Hf2ZrCo (Cmcm) was studied in DFT (r2SCAN), where its largest spin moment within a sphere equals 0.84 μB.

Within DFT (r2SCAN), ZrCrPt6 (P4/mmm) is found to have a largest spin moment within a sphere of 3.36 μB.

FeCoAl2 (I4/mmm) was studied in DFT (r2SCAN), where its largest spin moment within a sphere equals 1.96 μB.

CsTiI3 (C2/c) was studied in r²SCAN+U+rVV10, where its largest spin moment within a sphere equals 1.66 μB and its best other order less best altermagnet equals -1.1 meV per magnetic atom.

NiAsF (P2/m) was studied in DFT (r2SCAN), where its largest spin moment within a sphere equals 1.51 μB.

Within r²SCAN+rVV10, Cd3Mn2Te5 (I-4m2) is found to have a largest spin moment within a sphere of 4.34 μB and a best other order less best altermagnet of -46 meV per magnetic atom.

Pu2(CN2)3 (C2/m) was studied in DFT (r2SCAN), where its largest spin moment within a sphere equals 4.47 μB.

V6FeNi (Pm-3) was studied in DFT (r2SCAN), where its largest spin moment within a sphere equals 1.48 μB.

Within DFT (r2SCAN), MnRh6Pt (P4/mmm) is found to have a largest spin moment within a sphere of 3.74 μB.

Within DFT (r2SCAN), Ba2InRuO6 (Fm-3m) is found to have a largest spin moment within a sphere of 1.56 μB.

NiCo2AsO6 (R3) was studied in r²SCAN+U, where its largest spin moment within a sphere equals 2.56 μB.

Tl2MnGeBr6 (R-3) was studied in r²SCAN+U+rVV10, where its largest spin moment within a sphere equals 4.51 μB.

Mn4P6ON12 (I-43m) was studied in DFT (r2SCAN), where its largest spin moment within a sphere equals 4.02 μB, its mean spin splitting in the top 1 eV of filled states equals 0.075 eV, its mean spin splitting in the bottom 1 eV of empty states equals 0.040 eV and its best other order less best altermagnet equals 1.0 meV per magnetic atom.

Ca2TaVO6 (P2_1/c) was studied in r²SCAN+U, where its largest spin moment within a sphere equals 1.50 μB and its best other order less best altermagnet equals -6.0 meV per magnetic atom.

Within r²SCAN+U, Ba2LaFe3O8 (P4/mmm) is found to have a largest spin moment within a sphere of 3.88 μB.

Within r²SCAN+U+rVV10, cesium manganese chloride (R-3m) is found to have a largest spin moment within a sphere of 4.47 μB.

Fe2Pd6B (Fm-3m) was studied in DFT (r2SCAN), where its largest spin moment within a sphere equals 3.59 μB.

Within r²SCAN+U+rVV10, Cs2LiMnBr5 (Cmc21) is found to have a largest spin moment within a sphere of 4.52 μB and a best other order less best altermagnet of -1.5 meV per magnetic atom.

Within r²SCAN+U, NiMnP2O7 (C2) is found to have a largest spin moment within a sphere of 4.24 μB.

Within r²SCAN+rVV10, VTe2 (R-3m) is found to have a largest spin moment within a sphere of 1.24 μB and a best other order less best altermagnet of -2.0 meV per magnetic atom.

Ca2LaFe2GaO8 (Pm) was studied in r²SCAN+U, where its largest spin moment within a sphere equals 3.92 μB.

Within r²SCAN+rVV10, cesium hexachlororuthenate(IV) (Fm-3m) is found to have a largest spin moment within a sphere of 1.35 μB.

Bi2MgMnO6 (P21/c) was studied in r²SCAN+U, where its largest spin moment within a sphere equals 2.60 μB, its mean spin splitting in the top 1 eV of filled states equals 0.051 eV, its mean spin splitting in the bottom 1 eV of empty states equals 0.019 eV and its best other order less best altermagnet equals 1.2 meV per magnetic atom.

Within DFT (r2SCAN), Ti10CrBi4Sb (I422) is found to have a largest spin moment within a sphere of 2.55 μB.